First-principles data

RPBE on r2SCAN+rVV10 geometries run on W/o-Hf0.5Zr0.5O2/W stack in short circuit ((001)-oriented Pca2_1 film, (110)-oriented metal), 8 cation planes thick, ordered alloy, bcc W strained to fit the film, abrupt single-domain model, polarization counted from cubic fluorite, with 1/2 O removed for each outermost cation at its top interface (remark: not checked against measurements) finished: difference between the polarities in the two interfaces' mean electron barrier (polarized up minus down) = -0.44 eV, energy difference between the polarities (polarized up minus down) = 0.26 J/m²
LDA on r2SCAN+rVV10 geometries run on short-circuited TiN(111)/Pca2_1-Hf0.5Zr0.5O2(001)/TiN(111) heterostructure with each electrode terminated by its Ti plane, 8 cation planes thick, ordered alloy, rock-salt TiN strained to fit the film, abrupt single-domain model, polarization counted from cubic fluorite, with 1/6 O added for each outermost cation at its top interface (remark: not checked against measurements; sensitive to spin) finished: difference between the polarities in the two interfaces' mean electron barrier (polarized up minus down) = 0.17 eV
TASK on r2SCAN+rVV10 geometries run on Mo/o-Hf0.5Zr0.5O2/Mo stack in short circuit ((001)-oriented Pca2_1 film, (110)-oriented metal), 8 cation planes thick, ordered alloy, bcc Mo strained to fit the film, abrupt single-domain model, polarization counted from cubic fluorite, with 1/2 O added for each outermost cation at its top interface (remark: not checked against measurements) finished: difference between the polarities in the two interfaces' mean electron barrier (polarized up minus down) = 0.14 eV
PBEsol on r2SCAN+rVV10 geometries run on T-phase (P4mm) PbTiO3 (001) layer between two grounded Pt (001) contacts, 16 cation planes thick, ending in TiO2 below and PbO above, fcc Pt strained to fit the film, abrupt single-domain model (remark: not checked against measurements; a band edge is near the Fermi level in r2SCAN+rVV10, so carriers may spill into the film) finished: difference between the polarities in the two interfaces' mean electron barrier (polarized up minus down) = 0.31 eV
TASK on r2SCAN+rVV10 geometries run on Ru/o-Hf0.5Zr0.5O2/Ru stack in short circuit ((111)-oriented Pca2_1 film, (0001)-oriented metal), 6 cation planes thick, ordered alloy, hcp Ru strained to fit the film, abrupt single-domain model, polarization counted from cubic fluorite, with 1/2 O removed and 1/2 N added for each outermost cation at its top interface (remark: not checked against measurements) finished: difference between the polarities in the two interfaces' mean electron barrier (polarized up minus down) = -0.17 eV
LDA on r2SCAN+rVV10 geometries run on a shorted capacitor of wurtzite Al0.67Sc0.33N (0001) between Al(111) electrodes, 8 cation planes thick, ordered alloy with zigzag chains of the rarer cation, fcc Al strained to fit the film, abrupt single-domain model, with 1 N added for each outermost cation at its top interface (remark: not checked against measurements; an electrode reconstructed; a band edge is near the Fermi level in r2SCAN+rVV10, so carriers may spill into the film) finished: difference between the polarities in the two interfaces' mean electron barrier (polarized up minus down) = -0.75 eV
RPBE on r2SCAN+rVV10 geometries run on wurtzite Al0.67Sc0.33N(0001) capacitor with short-circuited Mo(110) electrodes, 8 cation planes thick, ordered alloy with zigzag chains of the rarer cation, bcc Mo strained to fit the film, abrupt single-domain model, with 2/3 N added for each outermost cation at its top interface (remark: not checked against measurements; an electrode reconstructed) finished: difference between the polarities in the two interfaces' mean electron barrier (polarized up minus down) = -0.21 eV, energy difference between the polarities (polarized up minus down) = -1.43 J/m²
r2SCAN+rVV10 run on a shorted capacitor of wurtzite Al0.67Sc0.33N (0001) between Pt(111) electrodes, 8 cation planes thick, ordered alloy with zigzag chains of the rarer cation, fcc Pt strained to fit the film, abrupt single-domain model, with Si in place of all the outermost cations at its top interface (remark: not checked against measurements; an electrode reconstructed) finished: difference between the polarities in the two interfaces' mean electron barrier (polarized up minus down) = 0.15 eV, energy difference between the polarities (polarized up minus down) = 0.56 J/m², voltage on the top electrode that makes both polarities equally stable (to first order) = -0.26 V